Computed values

Within r2SCAN, the 193Ir Mössbauer effect in hexagonal Ir2Si3 (space group P63/mmc) is found to have an isomer shift against Ir metal (Ir) of 1.02 mm/s.